amorphous InGaZnO4 (cooled at 270 K/ps), H atom (of a hydroxyl; nearest O at 0.972 and 2.20 Å; its O has Zn at 1.95 Å (which has 4 O), Zn at 2.11 Å (5 O), In at 2.35 Å (5 O)) at interstitial H (charge -1; as a hydroxyl; nearest metals Zn at 2.4 Å, Zn at 2.5 Å, In at 2.7 Å, In at 2.8 Å and Ga at 3.2 Å); HSE06 on r2SCAN geometries (remark: such values missed their lab check, which had only other elements; a learned potential made the glass; metals trap two of the electrons, and in HSE06 such forms are almost never as stable as charge +1); quadrupolar coupling C_Q(²H) 0.282 MHz; quadrupole asymmetry parameter η 0.01